Simulation summary

With DFT-PBEsol, we obtain for an α-In2Se3-type monolayer of AlGaS2Se with S-Al-Se-Ga-S stacking from the bottom (whole-cell coherent switching with frozen lattice, polar form: 4-fold metal down) (remark: not checked against measurements) a polarization reversal barrier out of the polar state of 1.51 meV per 5-atom cell and a back-switching barrier from the reversed form of 401.22 meV per 5-atom cell.
With r2SCAN+rVV10, we obtain for an α-In2Se3-type monolayer of In2Te3 (uniform polarization reversal at fixed lattice) (remark: not checked against measurements) a barrier to ferroelectric switching of 51.25 meV per 5-atom cell.